compound & case & theory & remark & result \\
\hline
2H-MoTe2 (P63/mmc) with I on 1% of the Te sites (2.6×10²⁰ cm⁻³) & bulk layered crystal, periodic array of neutral dopants, at the undoped r2SCAN+rVV10 lattice, no spin-orbit coupling & LAK on r2SCAN+rVV10 geometries & not checked against measurements & energy of the conduction valley at K relative to the band edge in the undoped host 0.171 eV; doping-induced change in the energy of the K electron valley above the conduction band edge 0.007 eV; E$_v$ − E$_v$,K (undoped host) 0.025 eV; variation with doping of the valence-band valley depth at K below the VB maximum -0.006 eV \\
2H-MoS$_2$:As (P63/mmc, [As] = 5.8×10²⁰ cm⁻³, 1.56% of S sites) & bulk layered host at its undoped r2SCAN+rVV10 lattice constants, regularly spaced neutral dopants, without spin-orbit effects & r2SCAN on r2SCAN+rVV10 geometries & not checked against measurements & energy of the conduction valley at K relative to the band edge in the undoped host 0.064 eV; doping-induced change in the energy of the K electron valley above the conduction band edge 0.010 eV \\